Simulation summary

crystal	system	theory	remark	result
the reaction Rh(hfac)(CO)2* + O* → Rh(CF3C(O)CC(CF3)O)(CO)2* + OH* on Rh(211) precovered with 5.6 O per nm²	1.78 nm² cell, hfac: hexafluoroacetylacetonate	harmonic transition-state theory on RPBE//rev-vdW-DF2	the layer rearranges into a higher form than its reference, and a lower one may exist; may be too fast, as any rise to the separated fragments isn't counted	log10 of the forward rate constant in s⁻¹ at 200 °C, per site at unit coverages -15.0; log10 of the forward rate constant in s⁻¹ at 300 °C, per site at unit coverages -10.0; log10 of the forward rate constant in s⁻¹ at 400 °C, per site at unit coverages -6.6
reaction Mo(CH2CHCH2)Cp(CO)2* → Mo(cyclo[CCHCHCHCH])(CH2CHCH2)(CO)2* + H* on Mo(110) precovered with 4.6 NH per nm²	periodic surface cell of 1.75 square nanometres	harmonic transition-state theory on optB88-vdW//rev-vdW-DF2	the same calculation in rev-vdW-DF2 missed its lab check on clean surfaces' barriers; the barrier may be too high, as the path starts above the reactants' lowest state; may be too fast, as any rise to the separated fragments isn't counted	log10 of the forward rate coefficient in s⁻¹ at 200 °C -2.8; log10 of the forward rate coefficient in s⁻¹ at 300 °C -0.1; log10 of the forward rate coefficient in s⁻¹ at 400 °C 1.9; log10 of the probability of reaction per impinging gas molecule at 300 °C, provided the layer does not block it 0.0
the reaction chd* → cyclo[CH2CHCHCHCHCH]* + H* on Ir(111) precovered with 5.8 CO per nm²	1.03 nm² cell, chd: 1,3-cyclohexadiene	harmonic transition-state theory on optB88-vdW//rev-vdW-DF2	the same calculation in rev-vdW-DF2 missed its lab check on clean surfaces' barriers; the layer rearranges into a higher form than its reference, and a lower one may exist; may be too fast, as any rise to the separated fragments isn't counted	log10 of the forward rate coefficient in s⁻¹ at 200 °C 6.5; log10 of the forward rate coefficient in s⁻¹ at 300 °C 7.7; log10 of the forward rate coefficient in s⁻¹ at 400 °C 8.5
reaction Ru(cod)(CO)3* → Ru(cod)(CO)2* + CO* on Ru(0001) precovered with 7.5 O per nm²	1.59 nm² cell, cod: 1,5-cyclooctadiene	harmonic transition-state theory on rev-vdW-DF2	this method missed its lab check on clean surfaces' barriers; a ligand is bound by another atom than usual; the barrier may be far too high, as the path may not begin at the reactant's lowest pose; may be too fast, as any rise to the separated fragments isn't counted	log10 of the forward rate coefficient in s⁻¹ at 200 °C 8.4; log10 of the forward rate coefficient in s⁻¹ at 300 °C 9.3; log10 of the forward rate coefficient in s⁻¹ at 400 °C 9.9